DFT results

When an O atom (bonded to 1 In, 1 Ga and 2 Zn; 3.22 Å from the defect) at an O vacancy holding one H (charge +1; as H on metal; the missing O was bonded to 1 In, 1 Ga and 1 Zn; nearest metals Ga at 1.7 Å, Zn at 2.1 Å, In at 2.3 Å, Zn at 2.8 Å and Zn at 3.0 Å) in amorphous InGaZnO4 is calculated with r2SCAN (remark: not checked against measurements; a learned potential made the glass; without the cell's charged background, about 0.2 eV higher per unit of positive charge; with the core hole its sign may differ), the initial-state O 1s core-level binding energy shift relative to the O average in the defect-free film is 0.54 eV and the O 1s binding energy shift without final-state effects, relative to the same atom in the absence of the defect is -0.04 eV.
When an O atom (bonded to 3 In; 3.47 Å from the defect) at interstitial H (charge +1; as a hydroxyl; nearest metals In at 2.4 Å, In at 2.8 Å, In at 2.8 Å, In at 2.9 Å and Ga at 3.0 Å) in amorphous oxide with a metal composition of In:Ga:Zn = 4:1:1 is calculated with r2SCAN (remark: not checked against measurements; a learned potential made the glass; without the cell's charged background, about 0.2 eV higher per unit of positive charge; with the core hole its sign may differ), the initial-state O 1s core-level binding energy shift relative to the O average in the defect-free film is -0.50 eV and the O 1s binding energy shift without final-state effects, relative to the same atom in the absence of the defect is 0.18 eV.